{"compound": "antiparallel-stacked MgCl2 bilayer (interlayer sliding, AbC AcB → AbC BaC)", "system": "sites labeled bottom to top, uppercase for anions and lowercase for cations", "method": "DFT (LDA)", "remark": "not checked against measurements", "2D elastic constant C11 of one layer [N/m]": 43.3, "2D elastic constant C12 of one layer [N/m]": 10.0}